Calculated properties

* flat-constrained layered hexagonal Al0.67Sc0.33N with 4.17% As substitution on the anion sublattice, stress-free, Al32Sc16N46As2 SQS supercell, one configuration: r2SCAN+rVV10 effective coordination number of As 4.9, average bond length l_av of As 2.440 angstrom